DFT results

| formula | symmetry | case | method | result |
|---|---|---|---|---|
| InAl3N3As | Pm | at 4 GPa | PET-OMAD-S (machine-learned potential) | V/N 14 Å³ per atom |
| KNaSn2Bi2 intermetallic | #99 | - | PET-MAD-S 1.6 (machine-learned potential) | V/N 37 Å³ per atom |
| HgGa4P4Te | #160 | -3.6% biaxial strain parallel to (0001), zero out-of-plane strain | BLYP | computed E_gap 0.0 eV |
| Zn4Sn3GeN8 | #1 | - | HSE06 hybrid DFT | computed Eg (direct) 1.775 eV |
| YInSTe | #160 | - | HSE06 hybrid DFT | computed Eg (direct) 2.533 eV |
| MgZr3Ti2 | P4/mmm | - | DFT-LDA | V/N 20 Å³ per atom |
| TiPTe | #71 | - | MS0 | density of states N(E) averaged over approximately EF ± 0.2 eV 0.104 states/eV per atom |
| TiSiO4 | #65 | +1.5% [010]/[001] shear strain | DFT-LDA | computed E_gap 1.0 eV |